{"formula": "Ga3AlP3Sb", "sg": "No. 25", "case": "Va(Ga)^× defect (site 1 of 3), 32-atom supercell, referenced to the pure elements", "xc": "r²SCAN+D4", "remark": "doubtful", "formation energy [eV]": 2.6}
{"formula": "LaTaN2O", "sg": "Pbcm", "case": "(010) surface, 8.4 Å film", "xc": "r²SCAN", "E_vac − E_CBM [eV]": 3.1}